Calculated properties

Task: estimate the LDA result for Al substituting for Si (site 6 of 7) in Ge3Si7 (Cm) (1 in 21).
Answer: substitutional energy 0.8 eV

Q: What does MACE-MPA-0 (machine-learned potential) give for I on the Se site (site 1 of 2) in HfSeS (P-3m1) (on 1 of 16 sublattice sites) (remark: doubtful: it includes the strain energy of another functional's geometry)?
A: The substitutional energy is 0.2 eV.

Task: estimate the PET-OMAD-S (machine-learned potential) result for Ir on the Ru site in Al2AgNiRu (I4mm) (on 1 of 5 sublattice sites).
Answer: substitutional energy -0.8 eV

Task: estimate the PBEsol result for P on the Ge site (site 6 of 6) in SnSi2Ge3 (Cm) (on 1 of 18 sublattice sites) (remark: doubtful).
Answer: substitutional energy 0.4 eV

Q: What does LDA give for In on the Si site (site 3 of 3) in moissanite-6H (silicon carbide) (on 1 of 24 sublattice sites) (remark: doubtful: it includes the strain energy of another functional's geometry)?
A: The substitutional energy is 4.4 eV.

Task: estimate the r²SCAN result for Br on the S site in a sheet of WS2 (tungsten disulfide) (on 1 of 24 sublattice sites) (remark: doubtful: it includes the strain energy of another functional's geometry).
Answer: substitutional energy 2.1 eV

Q: What does PBE give for Ru on the Ga site in B2 GaCo (Pm-3m) (on 1 of 16 sublattice sites)?
A: The substitutional energy is 1.4 eV.

Q: What does r²SCAN give for Sn on the Ti site in HfTi2CN2 (I4/mmm) (on 1 of 10 sublattice sites) (remark: doubtful: it includes the strain energy of another functional's geometry)?
A: The substitutional energy is 5.8 eV.

Task: estimate the r2SCAN+D3(BJ) result for Sb substituting for Sn (site 1 of 2) in Sn2GeSiO8 (Imm2) (1 in 8).
Answer: substitutional energy 2.5 eV

Task: estimate the PBEsol result for O substituting for F in CaF2 (Fm-3m) (1 in 32).
Answer: substitutional energy 4.6 eV

Q: What does r²SCAN give for Ag on the Au site (site 1 of 2) in In2Sn2Au (C2) (on 1 of 6 sublattice sites)?
A: The substitutional energy is 0.6 eV.

Q: What does LDA give for Sb on the Si site (next to 1 Co and 3 Ni) in NiCo2Si6 (P-3m1) (on 1 of 24 sublattice sites) (remark: doubtful: it includes the strain energy of another functional's geometry)?
A: The substitutional energy is 2.1 eV.

Task: estimate the RPBE+D3 result for Ge on the Al site in GaAlIn2SSe3 (P3m1) (on 1 of 4 sublattice sites) (remark: doubtful: it includes the strain energy of another functional's geometry).
Answer: substitutional energy 1.6 eV

Task: estimate the PBE result for Li substituting for Cd (site 4 of 4) in MgCd4Se3Te2 (Cm) (1 in 12) (remark: doubtful: it includes the strain energy of another functional's geometry).
Answer: substitutional energy -0.1 eV

Q: What does LDA give for Pt on the Co site (next to 6 Co, 1 Ge and 6 Si) in Co4GeSi3 (R3) (on 1 of 16 sublattice sites) (remark: doubtful: it includes the strain energy of another functional's geometry)?
A: The substitutional energy is 0.7 eV.

Task: estimate the r2SCAN+SOC result for Sb on the Ge site (site 3 of 3) in SnSi5Ge6 (P31m) (on 1 of 18 sublattice sites) (remark: doubtful: it includes the strain energy of another functional's geometry).
Answer: substitutional energy 0.9 eV